Zn2Ti3O8 [C2/m, monoclinic], point defect Cd_Zn, 1 in 4 by DFT (PBEsol) => substitution energy E_sub 0.78 eV